{"compound": "indium arsenide", "system": "Si on the In site, charge +1, no free-carrier scattering", "method": "PBEsol (partly with r2SCAN force constants) + T-matrix and Boltzmann transport", "remark": "the same calculation in r2SCAN missed its lab check on dopants that give free carriers; the defect's scattering is probably a little low; the host's gap nearly or wholly closes in this functional", "κL at 300 K with 1 × 10¹⁷ defects/cm³ [W/(m K)]": 20.8, "phononic thermal conductivity at 300 K with 1 × 10¹⁸ defects per cubic centimeter [W/(m K)]": 20.7, "kL (300 K, defect conc. 1e19 cm⁻³) [W/(m K)]": 19.7, "lattice thermal conductivity κL (300 K, 1e20 defects/cm³) [W/(m K)]": 15.0, "lattice thermal conductivity at 300 K for a defect concentration of 1 × 10²¹ cm⁻³ [W/(m K)]": 7.46}